When Ga_Si-Mg_Si in 4H-SiC (4H polytype, charge 0, spin 3/2, on the hexagonal site of Si and the quasi-cubic site of Si, about Cs symmetry, nucleus: Mg with 4 C at 2.08 to 2.17 Å, part of the defect, 2.08 Å from the atom with the most spin) is calculated with DD-PBE0 on HSE06 geometries, the ²⁵Mg NQCC is -2.93 MHz and the spin density integrated over the atom's Voronoi cell is 0.141 electrons.
We ran binary-encounter-Bethe (BEB) theory on Hartree-Fock orbitals with an ωB97M-V threshold on gaseous PMe2(NEt2) (name: (diethylamino)dimethylphosphine) (remark: not checked against measurements) and found that its total electron-impact ionization cross section at 8 eV is 0.00560 Å².
When an O atom (bonded to 1 In and 2 Ga; 2.97 Å from the defect) at interstitial H (charge +1; as a hydroxyl; nearest metals In at 2.5 Å, Ga at 2.6 Å, In at 2.6 Å, Ga at 2.8 Å and In at 2.8 Å) in amorphous indium gallium oxide with an atomic In:Ga ratio of 2:1 is calculated with LAK on r²SCAN geometries (remark: such values missed their lab check; a learned potential made the glass), the ¹⁷O C_Q is 5.26 MHz.
When Fe on Ga's site next to Li on Ga's site in beta-Ga2O3 (C2/m) (charge -1, spin 2, on the Ga site with 4 O at a mean 1.84 Å and the Ga site with 6 O at a mean 2.00 Å, about C1 symmetry, nucleus: Ga with 6 O at 1.93 to 2.07 Å, 3.03 Å from the atom with the most spin) is calculated with PBEsol on HSE06 geometries (remark: the isotropic part lacks core polarization), the A_iso(⁶⁹Ga) is 20.0 MHz and the Ga-69 dipolar hyperfine constant A_dip (A∥ = A_iso + 2A_dip) is 1.79 MHz.
When In on Ga's site next to interstitial F in wurtzite GaN (P63mc) (charge -1, atom: F with 5 Ga at 2.00 to 2.59 Å, 6 N at 2.32 to 2.46 Å and 1 In at 2.48 Å, part of the defect) is calculated with r²SCAN ΔSCF (remark: such values missed their lab check, which had only other elements), the ΔE_B(F 1s) relative to F_N (q = +2) is -3.46 eV, the F 1s initial-state CLS vs. F_N (q = +2) is -4.03 eV and the final-state contribution to the F 1s core-level shift relative to F on the N site in charge state +2 is 0.57 eV.
When the reaction Ru(EtCp)* + O* → Ru(cyclo[C(CHCH3)CHCHCHCH])* + OH* on Ru(10-11) is calculated with harmonic transition-state theory on RPBE//rev-vdW-DF2 (remark: an adsorbate's ring lies on the surface, and has nearly left its metal; the barrier may be too low, as DFT didn't follow the whole path), the log₁₀(k_−1/s⁻¹), reverse step, per site with θ = 1 for each reacting adsorbate, T = 300 °C is 8.0.
When the Cr_Ga defect in luzonite-type Ga0.75Al0.25As (alloy with ordered site occupancies) is calculated with HSE (remark: this method missed its lab check), the most positive stable charge is 1 e and the lowest stable defect charge state is -1 e.
When an O atom (bonded to 2 Ga and 1 Zn at 1.83 to 2.00 Å) in amorphous gallium zinc oxide with an atomic Ga:Zn ratio of 1:1 (quenched sample no. 7, free of defects) is calculated with r²SCAN with semicore states (remark: such values missed their lab check; a learned potential made the glass; the sign means little, as η is near 1), the ¹⁷O C_Q is 4.13 MHz.
We ran DD-r²SCAN on Zn on Ga's site next to a vacancy of Ga in zinc-blende GaAs (F-43m) (net spin 2 μB at charge 0 and 1 μB at charge -1) (remark: the same atoms are lower as another defect; it has rearranged away from the named sites; from an extrapolated curve; such values missed their lab check) and found that its Franck–Condon shift d_FC in charge state 0, from the geometry of charge state -1 is 0.43 eV.
When the loss of one H atom from adsorbed NH3 to the Rh(211) surface, leaving NH2* and H*, at a NH precoverage of 9.4 per nm² (supercell area of 1.07 nm²) is calculated with rev-vdW-DF2 (remark: this method missed its lab check on clean surfaces' barriers), the forward activation barrier from the adsorbed reactant is 1.20 eV, the activation barrier for the back reaction starting from separately adsorbed products is 1.15 eV and the TS energy vs. gas-phase reactant is 0.68 eV.
When the band of the O-H stretch of OH bonded to three Ti (3 modes per cell) at the reacting site before the step O-H* + MoO2Cl2 → O-MoO2Cl* + HCl on TiN(111) with 1 ML O in the next-layer N positions and H on one third of the O (0.9 nm² surface cell) is calculated with rev-vdW-DF2 (remark: an idealized termination), the ⟨d⟩ of the stretching bonds is 0.974 Å.
When In on As's site near the interface of HfO2 on In-terminated InAs(001) (8.2 Å into the InAs from interface 1, the upper cation-terminated (001) face of InAs against HfO2, at a site bonded to 4 In, Fermi level at the VBM of InAs, against tetragonal In and grey As) is calculated with HSE (remark: one site in one model; includes a wider rearrangement of the stack; its depth differs with its charge; a hybrid's energy for a metal is a doubtful reference; not checked against measurements), the formation energy for a defect charge of +4 is 2.60 eV.
When Ca_Al-Zr_Al in α-Al2O3 (-1 charge state, S = 1/2, symmetry close to C3) is calculated with PBEsol on HSE06 geometries, the net unpaired spin on all aluminum atoms combined is 0.03 electrons, the net unpaired spin on all calcium atoms combined is 0.07 electrons, the net unpaired spin on all oxygen atoms combined is 0.29 electrons and the net unpaired spin on all zirconium atoms combined is 0.61 electrons.
We ran ωB97M-V/SMD//B3LYP-D4 on INT2 of the aqueous acid hydrolysis of the Si–N bond in the SiF3–N(SiH3)2 silicon nitride model cluster with H3O⁺ (1 further explicit water, etchant at 1 mol/L, associative path; at this point: adduct) and found that its Wiberg bond index of the Si–N bond to the leaving group is 0.50, its IAO-derived charge of the silicon center is 2.03 e, its q_IAO(leaving N) is -1.09 e and its Si-O WBO (newly formed bond) is 0.51.
When Na_Mg-H_i in MgO (charge -1, spin 1/2, about C3v symmetry, nucleus: O with 1 H at 2.00 Å and 6 Mg at 2.05 to 2.19 Å, 2.0 Å from the atom with the most spin) is calculated with PBEsol on HSE06 geometries (remark: this charge is never the stable one), the ¹⁷O A_iso is -72.1 MHz, the anisotropic part b of the ¹⁷O hyperfine interaction (A∥ = a_iso + 2b) is -16.0 MHz, the C_Q(¹⁷O) is -0.10 MHz and the spin density integrated over the atom's Voronoi cell is 0.099 electrons.
We ran HSE06 on r²SCAN geometries on an O atom (bonded to 1 In and 2 Ga; 3.25 Å from the defect) at an O vacancy (charge 0; the missing O was bonded to 1 In, 1 Ga and 1 Zn; nearest metals Ga at 1.6 Å, Zn at 1.8 Å, In at 2.5 Å, Zn at 3.2 Å and Ga at 3.3 Å) in amorphous In-Ga-Zn oxide (In:Ga:Zn = 1:2:1) (remark: such values missed their lab check; a learned potential made the glass) and found that its ¹⁷O C_Q is 6.44 MHz.